Calculated properties

Compound; Space group; System; Functional; Remark; Result
β-Si3N4; -; V_{N}, charge 0, spin 1/2, on the N site with 3 Si at a mean 1.73 Å, about Cs symmetry, nucleus: Si with 3 N at 1.75 to 1.77 Å, 2.99 Å from the atom with the most spin; DD-PBE0 on HSE06 geometries; -; local spin population from Voronoi analysis 0.103 electrons
gas-phase dissociation BMe2(OCH2CF3)⁺ → BMe(OCH2CF3)⁺ + CH3; -; -; ωB97M-V//ωB97X-D3(BJ); not checked against measurements; reaction energy for dissociation at 0 K 0.56 eV
gas-phase dissociative ionization e⁻ + LaCl2(OMe) → LaCl2⁺ + OCH3 + 2 e⁻; -; -; ωB97M-V//ωB97X-D3(BJ); not checked against measurements; thermodynamic threshold energy at 0 K 10.89 eV
MoF6 adsorbed on H-precovered Mo(110) with 5.3 H atoms per nm²; -; 1.12 nm² cell; r2SCAN+rVV10//rev-vdW-DF2; the same calculation in rev-vdW-DF2 missed its lab check on clean surfaces; "surface binding energy of the adsorbate, E_b (negative if bound) -3.34 eV; change in E_ads with respect to the pristine surface (positive = less strongly bound) 0.03 eV"
reaction BF(NH2)2(g) + e⁻ → B(NH2)2⁺(g) + F(g) + 2e⁻; -; -; ωB97M-V//ωB97X-D3(BJ); not checked against measurements; thermodynamic threshold energy at 0 K 12.92 eV
NH2/H-terminated AlN(10-10) (one NH2 on each surface Al, one H on each surface N); -; "band of the C-H stretch of CH3 bonded to N (the 3rd highest in wavenumber of 3 such; 2 modes per cell) at the reacting site after the step N-H* + Hf(NEtMe)4 → N-Hf(NEtMe)3* + HNEtMe, 0.9 nm² cell"; r2SCAN+rVV10; "not checked against measurements; noisy force constants; the product may have lower forms"; I_IR per cell (E ⊥ surface) 2.6 km/mol
the gas-phase dissociation AsOCl2⁺ → AsOCl + Cl⁺; -; -; ωB97M-V//ωB97X-D3(BJ); not checked against measurements; reaction energy for dissociation at 0 K 4.62 eV
adsorbate-free Ir(111); -; Cl atom (bonded to 3 Ir of the surface) of reacted SiMeCl3 (split into CH3Cl2Si (on Ir) and Cl (on Ir)), coverage 0.98 per nm²; r2SCAN+rVV10; other products may be lower; "smallest r(Cl–Ir) to a substrate atom 2.49 angstrom; d_max(Cl–Ir) to the surface 2.50 angstrom; Δz above the uppermost heavy atom of the adsorbate-free surface 1.9 angstrom"
the gas-phase ion-pair formation e⁻ + RuOBr2 → RuBr2⁺ + O⁻ + e⁻; -; -; B2GP-PLYP-D3(BJ)//ωB97X-D3(BJ); "not checked against measurements; a ground state's spin is unsure"; thermodynamic threshold energy at 0 K 12.67 eV
hydroxylated m-HfO2(-111) with terminal and bridging OH coverages of 2.3 and 2.3 nm⁻²; -; Ta atom (bonded to 5 N, and to O of the surface) of intact adsorbed Ta(NMe2)5, coverage 0.76 per nm²; PBEsol ΔSCF on r2SCAN+rVV10 geometries; "not checked against measurements; at best metastable, as a reacted form is lower; less sure for a transition metal in a compound"; core-level Ta 4f7/2 binding-energy shift (relative to Ta bonded to 5 N in gaseous Ta(NMe2)5) -0.27 eV
layered hexagonal (held flat) Al0.67Sc0.33N with Hf on 6.25% of the cation sites and compensating vacancies on 2.08% of the cation sites; -; stress-free, one quasi-random Al28Sc16Hf3N48 cell; DFT (LDA); not checked against measurements; relative energy with respect to the wurtzite phase 9.8 meV per formula unit
substitutional Pt on the Mo site in freestanding 2H-MoTe2 monolayer; -; -; hybrid DFT (HSE06); such values missed their lab check; "E(−/0) - E_VBM 1.08 eV; E_CBM - E(−/0) 0.49 eV; CTL (0/-1) w.r.t. vacuum -4.13 eV"
Si2N2O; Cmc2_1, no. 36; Fe_{Si}, charge 0, spin 2, about C1 symmetry, nucleus: Si with 1 O at 1.62 Å and 3 N at 1.72 to 1.73 Å, 3.14 Å from the atom with the most spin; hybrid DFT (HSE06); the isotropic part lacks core polarization; "smallest-magnitude principal value of the ²⁹Si hyperfine tensor -3.53 MHz; median-magnitude eigenvalue of A(²⁹Si) -3.77 MHz; ²⁹Si A-tensor eigenvalue of greatest magnitude -5.72 MHz"
Co(0001) with adsorbed SiClCH3; -; -; rev-vdW-DF2; this method missed its lab check; E_form using CH4, SiH4, HCl and H2 gases as references -1.90 eV
gas-phase reaction Ge(OtBu)2 → Ge(OH)(OtBu) + Me2C=CH2; -; -; transition-state theory on ωB97M-V//PBE0-D3(BJ); not checked against measurements; "log10 of the HPL rate constant k∞ in s⁻¹ at 200 °C -12.3; log10 of the HPL rate constant k∞ in s⁻¹ at 300 °C -7.7; log10 of the HPL rate constant k∞ in s⁻¹ at 400 °C -4.5"
isolated system of one neutral phosphorus atom and one neutral rhodium atom; -; lowest electronic state found, classical scattering by the repulsive part of the potential, by centre-of-mass energy; scalar-relativistic LDA; not checked against measurements; "diffusion cross-section Q⁽¹⁾ at E = 100 eV 3.55 Å²; diffusion cross-section Q⁽¹⁾ at E = 300 eV 2.27 Å²; diffusion cross-section Q⁽¹⁾ at E = 1000 eV 1.17 Å²; diffusion cross-section Q⁽¹⁾ at E = 3000 eV 0.566 Å²"